First-principles data

anatase TiO2 with 1 Ba for Ti and 1 O vacancy in 16 formula units, lowest arrangement found, stress-free, space group P1, the ideal anatase cell's axes a ≤ b by r2SCAN+rVV10 (remark: this method missed its lab check; the anatase cell is partly reconstructed; functionals disagree on whether it's polar; the cell is polar, so this may be a frozen ferroelectric's response) -> soft-mode fraction of the ionic dielectric tensor component ε_ion,bb 0.33
a Ga dangling bond (backed by three N) near the interface of Si3N4 on the polar faces of GaN, 0.6 Å into the GaN from interface 1, the Ga face, (0001), of GaN against Si3N4, total charge 0, reaction: Ga-H + HF → Ga-F + H2 by HSE06 (remark: one path at one site in one model; not checked against measurements) -> reaction energy at infinite separation of reactants and products -0.86 eV